Simulation summary

According to transition-state theory on r2SCAN+rVV10, the reaction GeH4(g) + Cl* → GeH3* + HCl(g) (exchange with a surface group; the two bonds swap partners) at a surface Ge atom next to Si on Cl-covered Si(001)-2×1 (2.36 nm² cell) (remark: not checked against measurements) has a log10 of the gas-surface reaction rate in s⁻¹ per free site at a reactant gas pressure of 1 Torr and 400 °C of -7.6, a log10 of the gas-surface reaction rate in s⁻¹ per free site at a reactant gas pressure of 1 Torr and 600 °C of -5.1, a log10 of the gas-surface reaction rate in s⁻¹ per free site at a reactant gas pressure of 1 Torr and 800 °C of -3.5 and a log10 of the gas-surface reaction rate in s⁻¹ per free site at a reactant gas pressure of 1 Torr and 1000 °C of -2.3.

According to transition-state theory on rev-vdW-DF2//r2SCAN+rVV10, the reaction GeH4(g) → GeH3* + H* (dissociative adsorption) at the two atoms of one dimer (bare Ge and bare Ge) on H-terminated Ge(001)-(2×1) except at the reaction site (surface cell area 2.56 nm²) (remark: r2SCAN+rVV10 missed its lab check on barriers) has a log10 of the gas-surface reaction rate in s⁻¹ per free site at a reactant gas pressure of 1 Torr and 300 °C of -0.3, a log10 of the gas-surface reaction rate in s⁻¹ per free site at a reactant gas pressure of 1 Torr and 400 °C of 0.2, a log10 of the gas-surface reaction rate in s⁻¹ per free site at a reactant gas pressure of 1 Torr and 500 °C of 0.6, a log₁₀ of the first-order rate constant for reaction from the adsorbed state, in s⁻¹, at 300 °C of 6.9, a log₁₀ of the first-order rate constant for reaction from the adsorbed state, in s⁻¹, at 400 °C of 7.7 and a log₁₀ of the first-order rate constant for reaction from the adsorbed state, in s⁻¹, at 500 °C of 8.3.

According to transition-state theory on rev-vdW-DF2//r2SCAN+rVV10, the etch step H2O2(g) → H2O (near the surface, with no covalent bond to it) + O (on its neighbour Si and the site's own Si), with the surface's Si-Si (the named bond) parted (the first reaction of H2O2 near the Si-Si back bond of (*Si)2Si(OH)2; once the site has reacted with 1 H2O) on Si(111), with one H on each top Si atom (1.15 nm² cell) (remark: r2SCAN+rVV10 missed its lab check on barriers; another bond may react more easily) has a log10 of the rate of passing over the activation barrier in s⁻¹ per available site, gas reactant at 1 Torr, 25 °C of -0.9, a log10 of the rate of passing over the activation barrier in s⁻¹ per available site, gas reactant at 1 Torr, 250 °C of -0.1, a log10 of the rate of passing over the activation barrier in s⁻¹ per available site, gas reactant at 1 Torr, 600 °C of 0.5, a log10 of the first-order rate constant in s⁻¹ for reaction of the adsorbed reactant at 25 °C of 2.4, a log10 of the first-order rate constant in s⁻¹ for reaction of the adsorbed reactant at 250 °C of 6.4 and a log10 of the first-order rate constant in s⁻¹ for reaction of the adsorbed reactant at 600 °C of 8.5.

According to transition-state theory on HSE06-D3(BJ)//r2SCAN+rVV10 with a ωB97M-V cluster correction, the etch step (*O)2SiF2 + CH3F(g) → (*O)SiF3 + *OCH3 (CH3F breaking the Si-O back bond) on amorphous SiO2 slab carrying 4.1 F atoms per nm² of surface (Si center, neighbors before reaction F (1.56 Å), F (1.58 Å), O (1.60 Å) and O (1.61 Å), scission of the 1.61 Å bond, 1.45 nm² cell) (remark: r2SCAN+rVV10 missed its lab check on barriers; one patch of a glass that a learned potential made; one site of one small amorphous model; the surface is metastable, as it has a lower form) has a log₁₀[r(1 Torr, 25 °C)/s⁻¹] for reaction from the gas phase (r per free site) of -36.0, a log₁₀[r(1 Torr, 250 °C)/s⁻¹] for reaction from the gas phase (r per free site) of -19.7, a log₁₀[r(1 Torr, 600 °C)/s⁻¹] for reaction from the gas phase (r per free site) of -10.8, a base-10 logarithm of the first-order rate constant in s⁻¹ for reaction of the adsorbed reactant at 25 °C of -30.9, a base-10 logarithm of the first-order rate constant in s⁻¹ for reaction of the adsorbed reactant at 250 °C of -13.0 and a base-10 logarithm of the first-order rate constant in s⁻¹ for reaction of the adsorbed reactant at 600 °C of -3.4.

According to transition-state theory on r2SCAN+rVV10, the reaction N-MoF5* + NH3 → N-MoF4(NH2)* + HF (co-reactant's ligand exchange; following N-H* + MoF6 → N-MoF5* + HF; the grafted Mo is bonded to one N of the surface; one surface proton has also moved) on β-Si3N4(0001) terminated with 6.0 NH2 and 6.0 NH groups per nm² (surface cell area 1.50 nm²) (remark: this method missed its lab check on barriers; the products lie above the transition state; the saddle may be that of another motion) has a log10 of the gas-surface reaction rate in s⁻¹ per free site at a reactant gas pressure of 1 Torr and 100 °C of -2.5, a log10 of the gas-surface reaction rate in s⁻¹ per free site at a reactant gas pressure of 1 Torr and 200 °C of -1.9, a log10 of the gas-surface reaction rate in s⁻¹ per free site at a reactant gas pressure of 1 Torr and 300 °C of -1.4, a log10 of the gas-surface reaction rate in s⁻¹ per free site at a reactant gas pressure of 1 Torr and 400 °C of -1.1, a log₁₀ of the first-order rate constant for reaction from the adsorbed state, in s⁻¹, at 100 °C of 1.3 and a log₁₀ of the first-order rate constant for reaction from the adsorbed state, in s⁻¹, at 200 °C of 3.2.